Computed values

formula, case, theory, remark, elastic constant C11 [GPa], elastic constant C22 [GPa], elastic constant C33 [GPa], elastic constant C23 [GPa], elastic constant C13 [GPa], elastic constant C12 [GPa]
polar orthorhombic (Pca21) Hf0.5Zr0.5O2 with Mg on 3.12% of the cation sites and compensating vacancies on 1.56% of the O sites, "(001) film at +2% biaxial strain, one quasi-random Zr16Hf15MgO63 cell, single domain, axis 1 the long one and 3 along the polarization as counted from fluorite", LDA, not checked against measurements, 306, 369, 351, 115, 95, 102
polar orthorhombic ZrO2 with Ge substituting for 6.25% of the cations, "coherently strained (111) film, +1% biaxial, disorder represented by one Zr30Ge2O64 quasirandom cell, single ferroelectric domain, 1-axis long, 3-axis parallel to the fluorite-referenced polarization", r²SCAN, not checked against measurements, 243, 360, 369, 126, 68, 94